{"compound": "zinc blende SiC", "system": "Sn replacing C (Sn_C), defect charge +2, spin moment 2 μ_B, concentration 1·10²⁰ cm⁻³, neglecting scattering by free electrons and holes", "method": "PBEsol (partly with r2SCAN force constants) + T-matrix and Boltzmann transport", "remark": "the same calculation in r2SCAN missed its lab check on dopants that give free carriers; the defect's scattering is probably a little low; leaves out scattering by the defect's spin or reorientation; rough, as its electronic state depends on the k-points", "average phonon-defect scattering rate at 2 THz [ns⁻¹]": 4.2, "average phonon-defect scattering rate at 3 THz [ns⁻¹]": 630, "average phonon-defect scattering rate at 4 THz [ns⁻¹]": 130, "average phonon-defect scattering rate at 6 THz [ns⁻¹]": 160, "average phonon-defect scattering rate at 8 THz [ns⁻¹]": 200, "average phonon-defect scattering rate at 12 THz [ns⁻¹]": 160}
{"compound": "c-BN", "system": "H replacing N (H_N), charge q = 0, with off-site relaxation of H, n_def = 1×10²⁰ cm⁻³", "method": "r2SCAN + T-matrix and Boltzmann transport", "remark": "this method missed its lab check", "average phonon-defect scattering rate at 3 THz [ns⁻¹]": 1.0, "average phonon-defect scattering rate at 4 THz [ns⁻¹]": 3.6, "average phonon-defect scattering rate at 6 THz [ns⁻¹]": 28, "average phonon-defect scattering rate at 8 THz [ns⁻¹]": 170, "average phonon-defect scattering rate at 12 THz [ns⁻¹]": 300, "average phonon-defect scattering rate at 16 THz [ns⁻¹]": 160}
{"compound": "bixbyite In2O3", "space_group": "Ia-3", "system": "Si on O's site, charge +4, Si relaxed off the site, like an interstitial beside a vacancy, no free-carrier scattering, 1e20 defects/cm³", "method": "r2SCAN + T-matrix and Boltzmann transport", "remark": "this method missed its lab check on dopants that give free carriers; the defect's scattering is probably a little low", "average phonon-defect scattering rate at 0.5 THz [ns⁻¹]": 1.4, "average phonon-defect scattering rate at 1 THz [ns⁻¹]": 35, "average phonon-defect scattering rate at 1.5 THz [ns⁻¹]": 300, "average phonon-defect scattering rate at 2 THz [ns⁻¹]": 270, "average phonon-defect scattering rate at 3 THz [ns⁻¹]": 210, "average phonon-defect scattering rate at 4 THz [ns⁻¹]": 180}
{"compound": "wurtzite ZnO", "space_group": "P63mc", "system": "interstitial Ni, charge +2, 2 unpaired electrons, no free-carrier scattering, 1e20 defects/cm³", "method": "HSE06 (partly with r2SCAN force constants) + T-matrix and Boltzmann transport", "remark": "the same calculation in r2SCAN missed its lab check on dopants that give free carriers; the defect's scattering is probably a little low; leaves out scattering by the defect's spin or reorientation; the longest shear waves are probably too slow", "average phonon-defect scattering rate at 0.5 THz [ns⁻¹]": 0.037, "average phonon-defect scattering rate at 1 THz [ns⁻¹]": 0.65}